{"compound": "Ag₃Cu₅", "space_group": "Cmmm", "method": "vdW-DF-cx", "remark": "doubtful: it includes the strain energy of another functional's geometry", "formation energy per atom [eV atom⁻¹]": 0.09}
{"compound": "BiLaNi", "space_group": "F-43m", "system": "+2.4% shear strain between [001] and [110]", "method": "DFT-LDA", "E(ε) − E(0) [meV/atom]": 1.256, "shear stress [GPa]": 0.703}
{"compound": "Co₄Rh", "space_group": "I4/m", "system": "+2% biaxial strain in the (001) plane, other dimensions held", "method": "r2SCAN meta-GGA", "DOS near E_F (about ±0.2 eV) [states/eV per atom]": 0.760, "spin polarisation in the vicinity of the Fermi level [%]": -62.67, "maximum site-projected spin moment [Bohr magnetons]": 2.042, "E(ε) − E(0) [meV/atom]": 12.09, "mean in-plane stress σ_∥ (positive = tensile) [GPa]": 8.074}
{"compound": "CaIn₂Zn₂", "space_group": "Fmmm", "method": "rMS-RPBEl", "mean atomic volume [Å3/atom]": 22.8}
{"compound": "AgAlHfPd", "space_group": "F-43m", "method": "GAM", "C44 [GPa]": 80.97, "ν_VRH": 0.366}
{"compound": "Ag₂HgS₄Sn", "space_group": "I-42m", "system": "+1% uniaxial strain along [001], other dimensions held", "method": "HISS", "calculated E_gap [eV]": 1.55, "measured": "unstrained Ag2HgS4Sn (wurtzite-stannite, Pmn21): band gap 1.32 eV"}
{"compound": "BaPtTe", "space_group": "P-6m2", "method": "optB86b-vdW", "mean atomic volume [Å3/atom]": 28.7}
{"compound": "NaSr2InI2Br4", "space_group": "P1", "method": "HSE06 hybrid DFT", "calculated smallest valence-to-conduction band gap at the same k-point [eV]": 4.183}
{"compound": "Al₂Co₃Mo", "space_group": "P4/mmm", "method": "DFT-LDA", "DOS near E_F (about ±0.4 eV) [states/eV per atom]": 0.581}
{"compound": "Sn4SeTe3", "space_group": "Pmmm", "system": "on the lattice of Pb4SeTe3", "method": "BLYP", "calculated E_gap [eV]": 0.00}
{"compound": "GaMn₃N", "space_group": "P4/mmm", "method": "HSE12s", "remark": "not the ground state", "calculated E_gap [eV]": 0.00}
{"compound": "In2SnBr2I2", "space_group": "C2/m", "method": "DFT (PBEsol)", "formation energy per atom [eV atom⁻¹]": -0.70}
{"compound": "AlBN₂", "space_group": "R3m", "method": "AM05", "calculated smallest valence-to-conduction band gap at the same k-point [eV]": 3.642}
{"compound": "BaGaSi", "space_group": "P-6m2", "method": "r2SCAN meta-GGA", "DOS near E_F (about ±0.2 eV) [states/eV per atom]": 0.417, "⟨v_F⟩ [10⁵ m/s]": 5.118, "Drude plasma energy ħω_p averaged over directions [eV]": 3.488, "intraband plasma frequency ω_p (E ∥ ab) [eV]": 3.964, "intraband plasma frequency ω_p (E ∥ c) [eV]": 2.252, "ρ_0λ averaged over transport directions [10⁻¹⁶ Ω m²]": 22.95}
{"compound": "HfO₆Sc₂Sr", "space_group": "R-3", "method": "TM", "mean atomic volume [Å3/atom]": 15.1}
{"compound": "Cl₂INZn₃", "space_group": "Pm", "method": "MACE-MPA-0+D3(BJ) (machine-learned potential)", "mean atomic volume [Å3/atom]": 21.7}